Simulation summary

## the aqueous cleavage of the Ge-N bond of Ge(OH)3-NHGeH3 (a cluster model of germanium oxynitride) by H2O2 (keeping its O-O bond), 3 further explicit waters, etchant at 1 mol/L, an alternative to the lowest path found, associative path
ωB97M-V/C-PCM//B3LYP-D4 results
remark: this method missed its lab check
maximum Gibbs energy rise from the reactants or any minimum to a later transition state at 25 °C: 72.5 kJ mol⁻¹

## Ge cluster model Ge(OH)F₂-GeH₃ undergoing Ge-Ge oxidation by HO₂⁻ in water, stepwise oxidation mechanism, 3 additional explicit waters, etchant concentration 1 mol/L
PBE0-D3(BJ)/SMD//B3LYP-D4 results
remark: this method missed its lab check; B3LYP-D4 and ωB97M-V disagree, so the saddle may be misplaced; ωB97M-V's barriers for Ge and SiGe are far above those from measured etch rates
ΔG‡ at 25 °C (maximum rise in G from the reactants or any prior on- or off-path minimum): 78.6 kJ mol⁻¹
common logarithm of the transition-state theory (TST) rate per bond per second in 1 molar etchant at 25 °C: -1.0

## aqueous oxidation of the Si-Si bond of SiF3-SiH2PH2 (a cluster model of phosphorus-doped silicon) by H2O2, stepwise oxidation mechanism, 3 additional explicit waters, etchant concentration 1 mol/L
r2SCAN-D4/SMD//B3LYP-D4 results
remark: this method missed its lab check
maximum Gibbs energy rise from the reactants or any minimum to a later transition state at 25 °C: 31.6 kJ mol⁻¹
common logarithm of the transition-state theory (TST) rate per bond per second in 1 molar etchant at 25 °C: 7.3

## aqueous cleavage of the Si-C bond of SiF₃-CH₂NH₂ (a cluster model of a low-k film, as made or after a plasma) by acid hydrolysis with H₃O⁺, explicit solvation by 3 further H2O, 1 mol dm⁻³ etchant, by an associative mechanism
LC-ωPBE-D3(BJ)/SMD//B3LYP-D4 results
remark: this method missed its lab check
ΔG‡ at 25 °C (maximum rise in G from the reactants or any prior on- or off-path minimum): 126.8 kJ mol⁻¹
common logarithm of the transition-state theory (TST) rate per bond per second in 1 molar etchant at 25 °C: -9.4

## the aqueous cleavage of the Hf-N bond of HfF3-NH2 (a cluster model of the oxidised surface of a nitride of Hf) by HF2⁻, 3 further explicit waters, etchant at 1 mol/L, a path on which the metal first binds the new group
ωB97M-V/SMD//B3LYP-D4 results
remark: this method missed its lab check; the metal has fewer neighbors than in many solids, so may react far more easily than its film; the metal may hold too few waters; ωB97M-V's barriers on metals are below measured ones
maximum Gibbs energy rise from the reactants or any minimum to a later transition state at 25 °C: 45.1 kJ mol⁻¹
common logarithm of the transition-state theory (TST) rate per bond per second in 1 molar etchant at 25 °C: 4.9

## aqueous cleavage of the Ge-Ge bond of GeH2-Ge on an edge of a ten-atom cage cut from germanium and capped with H, as on a (100) face (a cluster model of germanium) by OH⁻, microsolvated by 3 additional H2O, c(etchant) = 1 mol/L, direct path without an adduct
ωB97M-V/SMD//B3LYP-D4 results
remark: this method missed its lab check; ωB97M-V's barriers for Ge and SiGe are far above those from measured etch rates
maximum Gibbs energy rise from the reactants or any minimum to a later transition state at 25 °C: 116.0 kJ mol⁻¹
common logarithm of the transition-state theory (TST) rate per bond per second in 1 molar etchant at 25 °C: -7.5
log k2 (Eyring, per bond, k2 in M⁻¹ s⁻¹, 25 °C, infinite dilution): -7.5

## the aqueous cleavage of the Ga-O bond of Ga(OH)2(H2O)-OSn(OH)3 (a cluster model of an oxide of In, Ga, Zn or Sn, such as IGZO or ITO) by HF with H3O⁺, 3 further explicit waters, etchant at 1 mol/L, its parts already together, a path on which the metal first binds the new group
r2SCAN-D4/SMD//B3LYP-D4 results
remark: this method missed its lab check; the metal has fewer neighbors than in many solids, so may react far more easily than its film; the metal may hold too few waters; ωB97M-V's barriers on metals are below measured ones; forms with a further bridge, which can be much lower, were left out
maximum Gibbs energy rise from the reactants or any minimum to a later transition state at 25 °C: 48.4 kJ mol⁻¹
lg(k/s⁻¹) per bond from Eyring theory at 25 °C and c(preassociated etchant) = 1 mol/L: 4.3

## aqueous cleavage of the Si-O bond of Si(OSiH3)2(CH3)-OSiH3 (a cluster model of a low-k organosilicate) by water (helped by acetic acid), explicit solvation by 3 further H2O, 1 mol dm⁻³ etchant, by an associative mechanism
LC-ωPBE-D3(BJ)/SMD//B3LYP-D4 results
remark: this method missed its lab check
maximum Gibbs energy rise from the reactants or any minimum to a later transition state at 25 °C: 91.7 kJ mol⁻¹
common logarithm of the transition-state theory (TST) rate per bond per second in 1 molar etchant at 25 °C: -3.3

## aqueous reaction GeF₃-OSi(OH)₃ + HCl (Ge–O cleavage, Ge silicate cluster model), 3 additional explicit water molecules, 1 M preassociated etchant, alternative associative pathway, not the lowest path found
r2SCAN-D4/SMD//B3LYP-D4 results
remark: this method missed its lab check; rough, as a constrained structure stands in for a saddle
maximum Gibbs energy rise from the reactants or any minimum to a later transition state at 25 °C: 30.3 kJ mol⁻¹

## H₂O₂-mediated Ge–O bond scission in the GeO₂ model cluster GeF₃-OGe(OH)₃ in water without cleavage of the etchant's O–O bond, explicit solvation by 3 further H2O, 1 mol dm⁻³ etchant, by an associative mechanism
r2SCAN-D4/SMD//B3LYP-D4 results
remark: this method missed its lab check
ΔG‡ at 25 °C (maximum rise in G from the reactants or any prior on- or off-path minimum): 42.8 kJ mol⁻¹
common logarithm of the transition-state theory (TST) rate per bond per second in 1 molar etchant at 25 °C: 5.3

## H₃O⁺-assisted Si–O bond scission by HF in the tin silicate cluster SiF₃-OSn(OH)₃ in water, with 3 extra water molecules treated explicitly, 1 mol L⁻¹ preassembled etchant, via an associative pathway
ωB97M-V/C-PCM//B3LYP-D4 results
remark: this method missed its lab check; the metal has fewer neighbors than in many solids, so may react far more easily than its film; the metal may hold too few waters; forms with a further bridge, which can be much lower, were left out
maximum Gibbs energy rise from the reactants or any minimum to a later transition state at 25 °C: 30.8 kJ mol⁻¹
lg(k/s⁻¹) per bond from Eyring theory at 25 °C and c(preassociated etchant) = 1 mol/L: 7.4

## acidic Si–O hydrolysis (cluster: Si(OSiH₃)F₂-OSiH₃, model for: SiO₂, etchant: aq. H₃O⁺), explicit solvation by 4 further H2O, 1 mol dm⁻³ etchant, by an associative mechanism
LC-ωPBE-D3(BJ)/SMD//B3LYP-D4 results
remark: this method missed its lab check; probably too high, as the hydronium must stay beside the bond
maximum Gibbs energy rise from the reactants or any minimum to a later transition state at 25 °C: 66.2 kJ mol⁻¹
common logarithm of the transition-state theory (TST) rate per bond per second in 1 molar etchant at 25 °C: 1.2

## Si-N bond breaking in silicon nitride (modeled by the cluster Si(NH₂)(OH)₂-N(SiH₃)₂) by an aqueous F⁻/NH₄⁺ etchant, 3 additional explicit water molecules, 1 M preassociated etchant, alternative associative pathway, not the lowest path found
ωB97M-V/C-PCM//B3LYP-D4 results
remark: this method missed its lab check; ωB97M-V's Si-N barriers are far below those from measured etch rates
maximum Gibbs energy rise from the reactants or any minimum to a later transition state at 25 °C: 61.7 kJ mol⁻¹

## Si–Ge bond oxidation by peracetic acid in water (Si(GeH₃)(SiH₃)(OH)–GeH₃ cluster model of SiGe), stepwise oxidation mechanism, 3 additional explicit waters, etchant concentration 1 mol/L
ωB97M-V/C-PCM//B3LYP-D4 results
remark: this method missed its lab check; ωB97M-V's barriers for Ge and SiGe are far above those from measured etch rates
maximum Gibbs energy rise from the reactants or any minimum to a later transition state at 25 °C: 93.2 kJ mol⁻¹
common logarithm of the transition-state theory (TST) rate per bond per second in 1 molar etchant at 25 °C: -3.5

## aqueous cleavage of the Si-O bond of Si(OH)2F-OH by HO2⁻ (keeping its O-O bond), explicit solvation by 3 further H2O, 1 mol dm⁻³ etchant, by an associative mechanism
ωB97M-V/C-PCM//B3LYP-D4 results
remark: this method missed its lab check
maximum Gibbs energy rise from the reactants or any minimum to a later transition state at 25 °C: 56.0 kJ mol⁻¹
common logarithm of the transition-state theory (TST) rate per bond per second in 1 molar etchant at 25 °C: 3.0

## the aqueous cleavage of the Hf-O bond of Hf(OSiH3)2(OH)-OSiH3 (a cluster model of a silicate of Hf) by HF with H3O⁺, 3 further explicit waters, etchant at 1 mol/L, its parts already together, a second alternative to the lowest path found, a path on which the metal first binds the new group
LC-ωPBE-D3(BJ)/SMD//B3LYP-D4 results
remark: this method missed its lab check; the metal has fewer neighbors than in many solids, so may react far more easily than its film; the metal may hold too few waters; ωB97M-V's barriers on metals are below measured ones; forms with a further bridge, which can be much lower, were left out
maximum Gibbs energy rise from the reactants or any minimum to a later transition state at 25 °C: 38.3 kJ mol⁻¹

## water-phase oxidation of Si-Si in the silicon model cluster Si(SiH₃)₃-SiH₃ by peroxyacetic acid with HF, 3 extra waters included explicitly, relative to the preassociated etchant at 1 M, multistep oxidation path
ωB97M-V/SMD//B3LYP-D4 results
remark: this method missed its lab check
maximum Gibbs energy rise from the reactants or any minimum to a later transition state at 25 °C: 111.5 kJ mol⁻¹
lg(k/s⁻¹) per bond from Eyring theory at 25 °C and c(preassociated etchant) = 1 mol/L: -6.7

## OH⁻-mediated Si–N bond breaking in the SiF₃-NHSiH₃ cluster model of silicon nitride in water, 6 extra explicit H2O, [etchant] = 1 M, associative alternative to the lowest pathway found
LC-ωPBE-D3(BJ)/SMD//B3LYP-D4 results
remark: this method missed its lab check; ωB97M-V's Si-N barriers are far below those from measured etch rates
maximum Gibbs energy rise from the reactants or any minimum to a later transition state at 25 °C: 56.4 kJ mol⁻¹

## acidic Zn–Se hydrolysis (cluster: Zn(OH)(H₂O)₂-SeH, model for: ZnSe, etchant: aq. H₃O⁺), 1 M etchant, +3 explicit H2O, hydrolytic cleavage
ωB97M-V/C-PCM//B3LYP-D4 results
remark: this method missed its lab check; the metal has fewer neighbors than in many solids, so may react far more easily than its film; the metal may hold too few waters; ωB97M-V's barriers on metals are below measured ones
maximum Gibbs energy rise from the reactants or any minimum to a later transition state at 25 °C: 50.8 kJ mol⁻¹
common logarithm of the transition-state theory (TST) rate per bond per second in 1 molar etchant at 25 °C: 3.9

## aqueous In-O scission with H₂PO₄⁻ as the etching species (In(OH)₂(H₂O)-OIn(OH)₂(H₂O) cluster for In₂O₃), 3 additional explicit water molecules, 1 M etchant, alternative to the lowest pathway found, incoming group binds to the metal first
LC-ωPBE-D3(BJ)/SMD//B3LYP-D4 results
remark: this method missed its lab check; the metal has fewer neighbors than in many solids, so may react far more easily than its film; the metal may hold too few waters; ωB97M-V's barriers on metals are below measured ones; forms with a further bridge, which can be much lower, were left out
maximum Gibbs energy rise from the reactants or any minimum to a later transition state at 25 °C: 53.8 kJ mol⁻¹

## the aqueous cleavage of the Ge-Si bond of Ge(OH)3-SiH3 (a cluster model of SiGe) by acid hydrolysis with H3O⁺, 3 further explicit waters, etchant at 1 mol/L, an alternative to the lowest path found, direct path with no adduct
ωB97M-V/SMD//B3LYP-D4 results
remark: this method missed its lab check; probably too high, as the hydronium must stay beside the bond; ωB97M-V's barriers for Ge and SiGe are far above those from measured etch rates
maximum Gibbs energy rise from the reactants or any minimum to a later transition state at 25 °C: 232.1 kJ mol⁻¹

## OH⁻-mediated Al–O bond cleavage in the Al(OH)₂(H₂O)-OSi(OH)₃ cluster model of aluminum silicate in aqueous solution, 1 M etchant, +3 explicit H2O, hydrolytic cleavage
ωB97M-V/C-PCM//B3LYP-D4 results
remark: this method missed its lab check; the metal has fewer neighbors than in many solids, so may react far more easily than its film; the metal may hold too few waters; ωB97M-V's barriers on metals are below measured ones; forms with a further bridge, which can be much lower, were left out
maximum Gibbs energy rise from the reactants or any minimum to a later transition state at 25 °C: 52.4 kJ mol⁻¹
common logarithm of the transition-state theory (TST) rate per bond per second in 1 molar etchant at 25 °C: 3.6

## hydrolysis of the Ge-Ge bond in Ge(GeH₃)(OH)₂-GeH₃ (a cluster model of germanium) in aqueous solution, extra explicit H2O: 4, medium: pure water, mechanism: associative
ωB97M-V/C-PCM//B3LYP-D4 results
remark: this method missed its lab check; ωB97M-V's barriers for Ge and SiGe are far above those from measured etch rates
maximum Gibbs energy rise from the reactants or any minimum to a later transition state at 25 °C: 144.4 kJ mol⁻¹
common logarithm of the transition-state theory (TST) rate per bond per second in pure water at 25 °C: -12.5

## aqueous-phase scission of the silicon–oxygen bond in Si(OH)F₂-OSiH₃ (a molecular model for SiO₂) by HF, +1 explicit H2O, [etchant] = 1 M, associative route
PBE0-D3(BJ)/SMD//B3LYP-D4 results
remark: this method missed its lab check
maximum Gibbs energy rise from the reactants or any minimum to a later transition state at 25 °C: 52.5 kJ mol⁻¹
common logarithm of the transition-state theory (TST) rate per bond per second in 1 molar etchant at 25 °C: 3.6

## aqueous Nb–N bond cleavage by H₂O₂ (O–O bond intact) in the NbO(OH)₂-NHNbO(OH)₂ cluster model of an oxidized niobium nitride surface, 3 additional explicit water molecules, 1 M etchant, alternative to the lowest pathway found, incoming group binds to the metal first
PBE0-D3(BJ)/SMD//B3LYP-D4 results
remark: this method missed its lab check; the metal has fewer neighbors than in many solids, so may react far more easily than its film; the metal may hold too few waters; ωB97M-V's barriers on metals are below measured ones; forms with a further bridge, which can be much lower, were left out
maximum Gibbs energy rise from the reactants or any minimum to a later transition state at 25 °C: 39.7 kJ mol⁻¹

## aqueous PAA + HF oxidation of the Ge–Si bond of GeH(SiH₃)(OH)–SiH₃, a SiGe cluster model, 3 extra explicit water molecules, etchant 1 M with components pre-complexed, non-lowest alternative, multi-step oxidation
PBE0-D3(BJ)/SMD//B3LYP-D4 results
remark: this method missed its lab check; ωB97M-V's barriers for Ge and SiGe are far above those from measured etch rates
maximum Gibbs energy rise from the reactants or any minimum to a later transition state at 25 °C: 66.9 kJ mol⁻¹

## aqueous Si-N scission of Si(NH₂)(OH)₂-N(SiH₃)₂ (SiN cluster model) by 2 HF, with 3 extra water molecules treated explicitly, 1 mol L⁻¹ preassembled etchant, via an associative pathway
r2SCAN-D4/SMD//B3LYP-D4 results
remark: this method missed its lab check; probably overstates the barrier, as another protonated group would leave first; ωB97M-V's Si-N barriers are far below those from measured etch rates
maximum Gibbs energy rise from the reactants or any minimum to a later transition state at 25 °C: 29.7 kJ mol⁻¹
lg(k/s⁻¹) per bond from Eyring theory at 25 °C and c(preassociated etchant) = 1 mol/L: 7.6

## aqueous-phase scission of the silicon–oxygen bond in SiF₃-OSiH₃ (a molecular model for SiO₂) by HF, explicit solvation by 6 further H2O, 1 mol dm⁻³ etchant, by an associative mechanism
r2SCAN-D4/SMD//B3LYP-D4 results
remark: this method missed its lab check; rough, as its top isn't a saddle
maximum Gibbs energy rise from the reactants or any minimum to a later transition state at 25 °C: 26.3 kJ mol⁻¹
common logarithm of the transition-state theory (TST) rate per bond per second in 1 molar etchant at 25 °C: 8.2

## the aqueous cleavage of the Si-Cl bond of Si(SiH3)3-Cl (a cluster model of silicon after a halogen's etch) by OH⁻, no further explicit waters, etchant at 1 mol/L, direct path with no adduct
r2SCAN-D4/SMD//B3LYP-D4 results
remark: this method missed its lab check; rough, as its top isn't a saddle; with so few waters the barrier may be far off
maximum Gibbs energy rise from the reactants or any minimum to a later transition state at 25 °C: 17.6 kJ mol⁻¹
common logarithm of the transition-state theory (TST) rate per bond per second in 1 molar etchant at 25 °C: 9.7

## H₂PO₄⁻-mediated Si–N bond breaking in the Si(NHSiH₃)(NH₂)₂-NH₂ cluster model of silicon nitride in water, 3 extra explicit H2O, [etchant] = 1 M, associative alternative to the lowest pathway found
LC-ωPBE-D3(BJ)/SMD//B3LYP-D4 results
remark: this method missed its lab check; ωB97M-V's Si-N barriers are far below those from measured etch rates
maximum Gibbs energy rise from the reactants or any minimum to a later transition state at 25 °C: 24.6 kJ mol⁻¹

## aqueous-phase scission of the scandium–oxygen bond in ScCl₂(H₂O)-OSc(OH)₂(H₂O) (a molecular model for Sc₂O₃) by HCl, 1 M preassembled etchant plus 3 more explicit water molecules, initial binding of the incoming ligand at the metal, not the lowest channel identified
LC-ωPBE-D3(BJ)/SMD//B3LYP-D4 results
remark: this method missed its lab check; the metal has fewer neighbors than in many solids, so may react far more easily than its film; the metal may hold too few waters; ωB97M-V's barriers on metals are below measured ones; forms with a further bridge, which can be much lower, were left out
maximum Gibbs energy rise from the reactants or any minimum to a later transition state at 25 °C: 56.5 kJ mol⁻¹

## the aqueous cleavage of the Si-N bond of Si(NH2)2(OH)-NH2 (a cluster model of silicon nitride) by OH⁻ with N(CH3)4⁺, 3 further explicit waters, etchant at 1 mol/L, its parts already together, associative path
LC-ωPBE-D3(BJ)/SMD//B3LYP-D4 results
remark: this method missed its lab check; ωB97M-V's Si-N barriers are far below those from measured etch rates
maximum Gibbs energy rise from the reactants or any minimum to a later transition state at 25 °C: 69.3 kJ mol⁻¹
lg(k/s⁻¹) per bond from Eyring theory at 25 °C and c(preassociated etchant) = 1 mol/L: 0.6